Calculated properties

## La₃Au₂Si₄ in No. 12
DFT (r2SCAN) results
shortest interatomic distance: 2.382 Å